First-principles data

reaction Ru(Me-amd)2(CO)2* → Ru(CH3NC(CH3)NCH2)(Me-amd)(CO)2* + H* on Ru(0001), Me-amd: N,N'-dimethylacetamidinate / RPBE//rev-vdW-DF2 / energy barrier for the surface reaction from the adsorbed initial state: 0.46 eV / transition-state energy referenced to the vapour-phase reactant: -0.32 eV
α-Al2O3 (0001) (hydroxylated, bridging OH: 15.3 nm⁻²), O atom (in CH3AlClO3; bonded to C and O; accepting an H bond from O) of the adsorbed product of the step O-AlMeCl* + O3 → O-AlCl(OOOMe)* (earlier: AlMe2Cl monomer binds at O-H and loses Me as CH4), adsorbate coverage of 0.73 per nm² / PBEsol ΔSCF on r²SCAN+rVV10 geometries (remark: not checked against measurements; the product may have lower forms; less sure, as electrons probably drifted into a level that the hole pulls down) / O 1s binding energy shift relative to O bonded to O in gas-phase O3: -4.30 eV
the reaction SiHCl3* → SiHCl2* + Cl* on Si-terminated IrSi(011) (axes b < a < c) precovered with 7.6 Si per nm², 1.57 nm² cell / optB88-vdW//rev-vdW-DF2 (remark: the same calculation in rev-vdW-DF2 missed its lab check on clean surfaces' barriers; the surface itself rearranges; a pose with a barely broken bond is lower; an adsorbed state may be short-lived; the saddle is mainly another motion than the bond's breaking) / E_TS − E(separately adsorbed products): 1.42 eV
InGaZnO4 (amorphous, low density, 4.75 g/cm³), O atom (bonded to 2 In and 1 Ga; 2.55 Å from the defect) at an O vacancy holding one H (charge -1; as H on metal; the missing O was bonded to 3 In; nearest metals In at 1.7 Å, In at 1.7 Å, In at 2.2 Å, Zn at 3.1 Å and Zn at 3.3 Å) / LAK on r²SCAN geometries (remark: such values missed their lab check; a learned potential made the glass; it may ionize in a larger cell; metals trap two of the electrons, and in HSE06 such forms are almost never as stable as charge +1) / C_Q(¹⁷O): 3.66 MHz
interstitial Si near the interface of HfO2/SiO2 on Si(001), 0.4 Å into the amorphous SiO2 from interface 2, the first interface of SiO2 with HfO2, bonded to 3 O + 1 Si at charge +2, bonded to 3 O + 1 Si at charge 0, Fermi level at the VBM of Si, against Si / HISS (remark: one site in one model; includes a wider rearrangement of the stack; not converged with the cell's size; not checked against measurements) / E_f (q = +2): -0.66 eV
gaseous SnF4(NH3), name: amminetetrafluorotin / binary-encounter-Bethe (BEB) theory on G0W0 levels//ωB97X-D3(BJ) (remark: this method missed its lab check) / total electron-impact ionization cross section at the peak: 10.7 Å²
baddeleyite (ZrO2), carbon-nitrogen pair (CO–NO), charge +2, spin 1/2, on the O site with 3 Zr at a mean 2.09 Å and the O site with 3 Zr at a mean 2.09 Å, about C1 symmetry, nucleus: Zr with 5 O at 2.06 to 2.18 Å, 1 N at 2.28 Å and 1 C at 2.29 Å, 2.29 Å from the atom with the most spin / DD-PBE0 on HSE06 geometries (remark: not checked against measurements) / ⁹¹Zr nuclear quadrupole coupling constant (NQCC): 33.1 MHz
the reaction CH3* → CH2* + H* on Ir(100) / rev-vdW-DF2 / length of the breaking C-H bond in the transition state: 1.55 angstrom / rigid-slab imaginary frequency at the first-order saddle point, given as a positive number: 743 1/cm / transition-state net Bader charge of the adsorbate: -0.13 e / ZPVE correction to the forward barrier height: -0.07 eV
amorphous HfO2 with 6.7 F per nm², F atom (in ClF; bonded to Cl, and to Hf of the surface) of reacted ClF3 (split into ClF2 (on Hf) and F (on Hf)), coverage 0.84 per nm² / PBEsol ΔSCF on r²SCAN+rVV10 geometries (remark: its lab check passed, but had no case like this; one small patch, and a learned potential made the glass; the surface is metastable, as it has a lower form; other products may be lower; less sure, as electrons probably drifted into a level that the hole pulls down) / F 1s binding energy (referenced to the vacuum level of the adsorbate-free surface, calibrated to one measured line): 690.96 eV
gaseous GaMe2(OAc), name: (acetato)dimethylgallium / CCSD(T)//ωB97X-D3(BJ) (remark: not checked against measurements; the ion is at best metastable) / AEA (anion rearranges): -0.16 eV / vertical photodetachment energy of the anion in its rearranged form: 1.75 eV
amorphous indium gallium zinc oxide with an atomic ratio of In:Ga:Zn = 1:1:4, O atom (bonded to 1 In, 2 Ga and 1 Zn; 3.19 Å from the defect) at interstitial H (charge -1; as H on metal; nearest metals Zn at 1.9 Å, In at 1.9 Å, Zn at 2.2 Å, Zn at 2.5 Å and Zn at 3.2 Å) / DFT (r2SCAN) (remark: not checked against measurements; a learned potential made the glass; usually not the lowest form at this charge; includes a lasting rearrangement of the glass; without the cell's charged background, about 0.2 eV higher per unit of positive charge; with the core hole its sign may differ) / ΔE_B(O 1s, initial state) with respect to the pristine-film O average: 0.35 eV / initial-state ΔBE(O 1s) vs. the same atom without the defect: 0.09 eV
zinc-blende AlSb, iridium on the aluminum site (IrAl) / DD-RSH-CAM / lowest stable charge state: -2 e
titanium nitride (TiN) (Fm-3m, cubic), ordered F-for-N substitution (1 per 8 N sites), neutral Ti8N7F cell of symmetry Fm-3m, in tension along [100], other stresses relaxed / DFT (r2SCAN) / relative change in volume ΔV/V_0 under 15% tensile strain: 9.3 % / relative change in volume ΔV/V_0 under 17.5% tensile strain: 10.9 %
molybdenum cobalt boride (MoCo2B4) (Immm, orthorhombic) / TASK (remark: not checked against measurements) / ballistic conductance per unit area across the (111) plane: 0.571 ×10¹⁵ S/m² / orientation-averaged ballistic conductance per unit area: 0.513 ×10¹⁵ S/m²
Cl/Si(100)-(2×1) (1 ML, one Cl per dimer atom), C atom (in C4H11O3P; bonded to 3 H and C) of reacted BuPO3H2 (bonded to the surface, from which Cl came loose), adsorbate coverage of 0.42 per nm² / HSE06 ΔSCF on r²SCAN+rVV10 geometries (remark: not checked against measurements; other products may be lower) / core-level C 1s binding-energy shift (relative to C bonded to 3 H and C in gaseous BuPO3H2): -0.40 eV
amorphous-phase AlOF, ligand transfer F* + SiHCl(CH3)2 → H* + SiFCl(CH3)2, which hands H to a top Al atom (originally bonded to 4 F and 2 O), surface area of 1.39 nm² per cell / r²SCAN+rVV10 (remark: not checked against measurements; includes a rearrangement after desorption; one site of one small amorphous model; the starting site has a lower form) / desorption energy of the product molecule: -0.08 eV
hexagonal La2O3 (P-3m1, trigonal), germanium-vacancy pair (GeLa–VO), charge -1, on the O site with 4 La at 2.37 to 2.45 Å, atom: Ge with 2 O at 1.98 to 2.08 Å, part of the defect / DFT (r2SCAN) / QTAIM atomic charge of Ge in the ground state: 0.16 e
Cl on O's site in a stack of amorphous ZrO2 between TiN(001) electrodes with 5.2 more O per nm², 2.1 Å from the electrode's outer plane at interface 1, at a site bonded to 1 Ti + 2 Zr, 8.6×10¹³ per cm² / DFT (r2SCAN) (remark: one site in one model) / electron transfer to the electrode from the defect (QTAIM/Bader), number of electrons: 0.28 / nearest-neighbour distance of the Cl atom (Cl–Ti): 2.350 angstrom / Bader partial charge of Cl: -0.68 e
TiC (Fm-3m), Ar migration by the interstitial mechanism, at rest Ar takes a site of C and pushes that atom out, at the highest saddle for diffusion in three dimensions, Ar next to 3 Ti and 4 C, host C displaced off the lattice sites / DFT (r2SCAN) / Bader charge on Ar: -0.27 e / Ar Bader volume: 15.0 Å³
Al on the Si site at the (111) twin boundary in MnP-type NiSi, 0.88 at/nm² of solute / DFT-PBEsol (remark: not checked against measurements; the solute's site lies off the boundary plane) / most-stable-site segregation energy, bulk NiSi same-site reference, negative when bound: 0.06 eV
Mn substituting for Ni at the Σ9 (221)[1-10] symmetric tilt grain boundary in CsCl-type NiAl, substituting for Ni 2.7 Å from the boundary plane, one solute atom per 0.74 nm² / DFT (r2SCAN) (remark: not checked against measurements) / E_seg vs. substitutional solute in bulk NiAl (E_seg < 0: segregation favored): -0.17 eV
hydroxyl-covered β-Ga2O3(010) surface bearing 5.8 terminal and 5.8 bridging OH groups nm⁻², reaction O-H* + ZnCl2 → O-ZnCl* + HCl (first ligand exchange), A = 1.37 nm² per surface cell / rev-vdW-DF2//r²SCAN+rVV10 (remark: not checked against measurements) / adsorption energy of the reactant before it reacts (negative values mean binding): -1.55 eV / reaction energy for the lowest-energy site found, between separated reactants and separated products: -0.69 eV
reaction Ti(CH3)Cl3(g) + 2/3 Si3H8(g) → TiSi2(s) + 2/3 H2(g) + CH4(g) + 3 HCl(g) / ωB97M(2) with measured sublimation enthalpies and rev-vdW-DF2's formation energy of the solid (remark: the same calculation in ωB97M-V missed its lab check) / reaction enthalpy ΔH at T = 298 K: 0.10 eV
Q³ α-cristobalite SiO2(101) surface (4.9 SiOH nm⁻²), band of the bend of CH bonded to two C and Ir (mixed with the skeletal bend at CH bonded to two C and Ir; rock of CH2 bonded to two C; the 5th highest in wavenumber of 5 such; one mode per cell) at the reacting site after the step O-H* + Ir(MeCp)(chd) → O-Ir(chd)* + MeCpH (chd = 1,3-cyclohexadiene), in-plane cell area of 1.6 nm² / DFT-PBEsol (remark: such values missed their lab check in r2SCAN+rVV10; the product may have lower forms) / harmonic frequency: 819 1/cm
GaAlAs2 (P-4m2) with Si on 1.56% of the As sites (3.4×10²⁰ cm⁻³), ordered alloy, periodic array of neutral dopants, at the undoped r2SCAN lattice / DFT (r2SCAN) (remark: not checked against measurements) / mean linear strain ε_lin if the fixed-cell constraint were released: 0.006 % / lattice strain parallel to c on releasing the cell constraint: 0.031 % / linear strain transverse to c on releasing the cell constraint: -0.007 % / lattice strain Δa/a_0 normalised by the number of dopant atoms per unit volume: 0.17 Å³ / theoretical lattice-strain contribution to the doping-induced band gap change: -0.001 eV
an O vacancy with added 2 H near the interface of Al2O3 on Al0.25Ga0.75N(0001), 0.8 Å into the amorphous Al2O3 from interface 1, the Ga face, (0001), of Al0.25Ga0.75N against Al2O3 / DFT (r2SCAN) (remark: one site in one model; a nearby site is lower; a lower state of another sort isn't counted; a lower structure may be missing; not checked against measurements) / −ΔE for the capture of 2 free H atoms, with q = +2 before and after capture: 4.87 eV / E_b relative to 2 isolated H atoms (E_b > 0 if bound), E_F at midgap of Al0.25Ga0.75N: 4.87 eV
non-passivated (11-20) surface of 4H-SiC, N atom (bonded to 2 C and Si, and to Si of the surface) of intact adsorbed SiMe3(NMe2), adsorbate coverage of 0.93 per nm² / PBEsol ΔSCF on r²SCAN+rVV10 geometries (remark: not checked against measurements; at best metastable, as a reacted form is lower) / N 1s core-level shift (CLS) from the N site with 2 C and one Si as nearest neighbors in an isolated DMATMS molecule: 1.65 eV
w-AlN, lithium-vacancy pair (LiAl–VN), charge state 0, total spin 1/2, point group approx. Cs / DD-PBE0 on HSE06 geometries / total spin population on the Al atoms: 0.66 electrons / total spin population on the Li atoms: 0.08 electrons / total spin population on the N atoms: 0.27 electrons
ordered Mg0.25Zn0.75Se (P-43m, cubic), nitrogen on the selenium site (NSe), alloy with ordered site occupancies / r²SCAN with HSE06 band edges + a polaron self-interaction correction (remark: the host's gap may be too narrow; this method missed its lab check) / (0/−) CTL above the VBM: 0.26 eV / (0/−) CTL below the CBM: 2.38 eV
Cl-terminated Ge(001)-(2×1), reaction AsH3(g) + Cl* → AsH2* + HCl(g) (exchange with a surface group; the two bonds swap partners) at a surface Sn atom next to Ge, A = 2.56 nm² per surface cell / transition-state theory on ωB97M-V//r²SCAN+rVV10 (remark: not checked against measurements) / log rate (base 10, s⁻¹ per free site) with the gas at 1 Torr as the initial state, at 300 °C: -4.0 / log rate (base 10, s⁻¹ per free site) with the gas at 1 Torr as the initial state, at 400 °C: -3.1 / log rate (base 10, s⁻¹ per free site) with the gas at 1 Torr as the initial state, at 500 °C: -2.4 / log10(k/s⁻¹) from the adsorbed state at 300 °C: 4.4 / log10(k/s⁻¹) from the adsorbed state at 400 °C: 5.5 / log10(k/s⁻¹) from the adsorbed state at 500 °C: 6.4
Ti substituting for one Nb atom at a depth of 4.1 Å in Si-terminated NbSi2(10-12) / rev-vdW-DF2 / r(Ti–nearest Nb): 3.20 angstrom
C on Ga's site with added H near the interface of Si3N4 on the polar faces of GaN, in the GaN, 0.5 Å away from interface 1 with Si3N4, gallium face (0001) / hybrid DFT (HSE06) (remark: one site in one model; not checked against measurements) / E_B for H relative to H_i 4.9 Å into GaN (E_F at GaN VBM, E_B > 0 bound): 1.31 eV / energy to release H into an interstitial site 4.9 Å into GaN, Fermi level mid-gap in GaN: 1.31 eV